compound  space group  case  method  nearest-neighbor F-Sn distance (charge state +1) [Å]  nearest-neighbor F-O distance (charge state -1) [Å]
alpha-SnO  P4/nmm  Fᵢ  r2SCAN+rVV10  1.96  2.45